Calculated properties

crystal & symmetry & method & remark & electron effective mass [m0] \\
\hline
NaLaScNbO6 & R3 & DFT-HSE06 & - & 1.94 \\
TaCaNO2 & I4/mcm & r2SCAN+D3(BJ) & - & 0.37 \\
PtZnGe4N4 & P42/mcm & optB86b-vdW & - & 0.35 \\
Bi2STeSe & P2/m & r2SCAN+rVV10 & - & 0.13 \\
NiK$_4$Sb$_2$S$_8$ & P$\bar{1}$, #2 & DFT-r2SCAN & - & 1.50 \\
ZrHfN$_2$Se & C2/m, #12 & r2SCAN+D3(BJ)+SOC & - & 0.42 \\
AgZnCl$_3$ & P$\bar{3}$1m, #162 & DFT-r2SCAN & - & 0.35 \\
Tl2Ga2STe3 & P3m1 & HSE06+D3(BJ) & doubtful: the gap is so narrow that the bands may be inverted & 0.06 \\
BiCaBaBr & R$\bar{3}$m, #166 & DFT-PBEsol & - & 0.64 \\
Cs4HFBr2 & P2/m & DFT (LDA) & - & 0.62 \\
CdBaO$_2$ & R$\bar{3}$m, #166 & rMGGAC & - & 0.32 \\
GaSeI & P2$_1$/m, #11 & rVV10 & - & 0.37 \\